DFT results

We ran DD-PBE0 on HSE06 geometries on In at the Ga position neighboring Mn at the Ga position in wurtzite GaN (charge -1, spin 5/2, about Cs symmetry, nucleus: Mn with 4 N at 2.06 to 2.07 Å, part of the defect and with the most spin) (remark: transition-metal guests' couplings missed their lab check; the orbital term is left out, and may be large) and found that its ⁵⁵Mn Fermi contact parameter is -103 MHz and its uniaxial hyperfine parameter b of manganese-55 (defined by A∥ = a + 2b) is 0.23 MHz.